First-principles data

crystal	space group	case	method	remark	result
ZrHfO4	P-1, no. 2	interstitial Co atom, alloy with an ordered atomic arrangement	DFT-r2SCAN	a lower state may be missing	Co local moment for q = +3 (PAW sphere) 1.77 μ_B; Co local moment for q = +2 (PAW sphere) 1.00 μ_B; Co local moment for q = 0 (PAW sphere) 1.29 μ_B
rhombohedral AlLaO3	R-3c, no. 167	interstitial Co atom	DFT-r2SCAN	a lower state may be missing	Co local moment for q = 0 (PAW sphere) 0.98 μ_B